Calculated properties

V<sub>2</sub>Ag<sub>5</sub>Au<sub>3</sub> in Amm2
functional: HSE06 hybrid DFT
remark: doubtful: the cell and its end members may not have kept one structure
energy of mixing from VAu4 and VAg4 in the I4/mmm structure: -203.8 meV/atom